ScLaCS (#160) | r2SCAN | hole mass (harmonic mean over directions): 0.483 m_e
Cs2MoO2S2 (C2/c), -3.6% biaxial strain in the (001) plane | PBEsol | static dielectric constant: 6.3
Au2Be (#139) | LAK | volume: 15.3 Å³ per atom
ZrNiF6 (#225), under biaxial strain of -0.75% in the (001) plane | AM05+U | net magnetic moment: 0.25 μB per atom